BaHfBi2 (space group R-3m, rhombohedral), +1% equibiaxial strain in (0001) by HSE06 -> calculated band gap 0.0 eV
ScAl3Ga2N6 (space group P3m1, trigonal) by HSE06 -> calculated band gap 4.0 eV
InGa3Te3S (space group P3m1), at 1 GPa by HSE06+D3 -> calculated band gap 1.1 eV
CuPbAsO4 (space group P-1, triclinic), -1.5% equibiaxial strain in (001) by DD-r2SCANH -> calculated band gap 4.1 eV
RhCuAl4 (space group P3m1) by PBEsol -> calculated band gap 0.0 eV
ZrNb2Mo (space group P4/mmm) by vdW-DF3-opt1 -> calculated band gap 0.0 eV
SrNbNO2 (space group P4mm, tetragonal), shear strain of +1.5% between the [100] and [001] directions by QSGW -> calculated band gap 3.8 eV [lab value: unstrained SrNbNO2 (perovskite): optical gap 1.8 eV]
MgFeF6 (space group R-3), +1.6% biaxial strain in the (0001) plane by OFR2 -> calculated band gap 0.0 eV